Calculated properties

## an O vacancy near the interface of amorphous Al2O3 on amorphous InGaZn4O7, 3.9 Å into the amorphous Al2O3 from interface 2, at a site bonded to 4 Al
r²SCAN results
remark: one site in one model; shallow levels aren't counted; a nearby site is lower; a lower state of another sort isn't counted; a lower structure may be missing
stable charge across the gap of amorphous InGaZn4O7: 2 e

## an O vacancy with added 2 F near the interface of amorphous HfO2 on amorphous InGaZn4O7, 0.2 Å into the amorphous HfO2 from interface 1
HSE06 results
remark: one site in one model; shallow levels aren't counted
stable charge across the gap of amorphous InGaZn4O7: 0.00 e